Calculations on Rh thermal ALD process [RhCl(CO)<sub>2</sub>]2/CH<sub>3</sub>CH(CH<sub>3</sub>)OH on Rh(111) (doses: 10 Pa for 2 s then 100 Pa for 10 s, with 5 s purges) with a mean-field microkinetic model on rev-vdW-DF2 (worse than guessing on published processes) (remark: this model missed its lab check; the model has no sink for the precursor's carbon, so any that stays limits growth; by-products leave only because the model's crowding weakens their binding; unlimited, CVD-like growth from an endless supply of gas) yield a net Rh growth per cycle (300 °C) of 4.8 atoms/nm² and a net Rh growth per cycle (400 °C) of 270 atoms/nm².

With a mean-field microkinetic model on optB88-vdW//rev-vdW-DF2 (worse than guessing on published processes), we obtain for thermal ALD of RhSi on Si-terminated MnP-type RhSi(011) (axes b < a < c) from Rh(CH2CHCH2)(CO)2, then SiH2Cl2 (doses: 10 Pa for 2 s then 100 Pa for 10 s, with 5 s purges) (remark: this model missed its lab check; growth from the precursor alone may be false; the model has no sink for the precursor's carbon, so any that stays limits growth; some by-products' volatility is assumed; no growth of RhSi, with solid C favoured; that may be false, as this functional puts deposition too far uphill; not yet steady) a net Rh growth per cycle (200 °C) of 0.073 atoms/nm² and a net Si growth per cycle (200 °C) of 0.00 atoms/nm².